Calculated properties

DFT-PBE run on ordered GaTe0.5Se0.5, sheet, -0.5% biaxial strain in its plane finished: lowest zone-centre optic mode frequency (negative when imaginary) = 48.22 1/cm
optB88-vdW run on InBPSb (R3m) finished: lowest zone-centre optic mode frequency (negative when imaginary) = 64.21 1/cm
DFT-PBEsol run on PdCuCoSn (P3m1) finished: lowest zone-centre optic mode frequency (negative when imaginary) = 116.5 1/cm
DFT-r2SCAN run on IrCo3Si4 (R3), +2% uniaxial strain along [0001] finished: lowest zone-centre optic mode frequency (negative when imaginary) = 138.5 1/cm
MACE-MPA-0 (machine-learned potential) run on ordered ZrS1.25Se0.75 (Cm) finished: lowest zone-centre optic mode frequency (negative when imaginary) = 31.79 1/cm
DFT (LDA) run on ordered Sn0.25Si0.75 (R-3m) finished: lowest zone-centre optic mode frequency (negative when imaginary) = -42.16 1/cm
PBE+D3 run on cubic CsPbBr3 (Pm-3m), +5.4% shear strain between [110] and [001] finished: lowest zone-centre optic mode frequency (negative when imaginary) = 27.57 1/cm
PET-MAD-S 1.6 (machine-learned potential) run on Na6SbBi (P-6m2), -0.5% uniaxial strain along [1-100] finished: lowest zone-centre optic mode frequency (negative when imaginary) = 36.32 1/cm
revPBE+D3 run on wurtzite HgS (P63mc) finished: lowest zone-centre optic mode frequency (negative when imaginary) = 14.93 1/cm
PET-OMAD-S (machine-learned potential) run on HfV4Si3 (I4/mcm) finished: lowest zone-centre optic mode frequency (negative when imaginary) = 83.85 1/cm
SCAN run on InGaSSe, sheet finished: lowest zone-centre optic mode frequency (negative when imaginary) = 53.23 1/cm
SevenNet-l3i5 (machine-learned potential) run on hexagonal Na3Sb, -1.2% biaxial strain in the (11-20) plane finished: lowest zone-centre optic mode frequency (negative when imaginary) = 38.63 1/cm
DFT-PBE run on ordered Mg0.75Zn0.25O (Imm2), +1% uniaxial strain along [100] finished: lowest zone-centre optic mode frequency (negative when imaginary) = 168.7 1/cm, average high-frequency dielectric constant = 3.351, n_avg (long-wavelength limit, mean over directions) = 1.831
SevenNet-0 (machine-learned potential) run on W2GeSi3 (C2/m) finished: lowest zone-centre optic mode frequency (negative when imaginary) = 66.04 1/cm
PET-MAD-S 1.6 (machine-learned potential) run on InGaPSb (Pmm2), -0.8% biaxial strain in the (010) plane finished: lowest zone-centre optic mode frequency (negative when imaginary) = 61.60 1/cm
PET-OMAD-S (machine-learned potential) run on tetragonal perovskite BaTiO3, at 4 GPa finished: lowest zone-centre optic mode frequency (negative when imaginary) = -93.20 1/cm
DFT-PBEsol run on Mg2Pb (Fm-3m), +3% uniaxial strain along [001], other dimensions held finished: lowest zone-centre optic mode frequency (negative when imaginary) = 163.4 1/cm
PET-MAD-S 1.6 (machine-learned potential) run on ordered Ta0.5Nb0.5P (P-6m2) finished: lowest zone-centre optic mode frequency (negative when imaginary) = 173.3 1/cm
PET-OMAD-S (machine-learned potential) run on Sc5InN6 (P2/m) finished: lowest zone-centre optic mode frequency (negative when imaginary) = 126.9 1/cm
PET-OMAD-S (machine-learned potential) run on ordered GaP0.5Sb0.5 (P-4m2) finished: lowest zone-centre optic mode frequency (negative when imaginary) = 72.65 1/cm
DFT-PBEsol run on Bi2InN3 (P-3m1) finished: lowest zone-centre optic mode frequency (negative when imaginary) = -107.1 1/cm
AM05 run on CdCuS2 (P3m1) finished: lowest zone-centre optic mode frequency (negative when imaginary) = 51.98 1/cm
revPBE run on WO3 (Cmcm) finished: lowest zone-centre optic mode frequency (negative when imaginary) = 73.47 1/cm
DFT-PBE run on fluorite-type PtGa2 (Fm-3m), -0.8% biaxial strain in the (001) plane finished: lowest zone-centre optic mode frequency (negative when imaginary) = 155.9 1/cm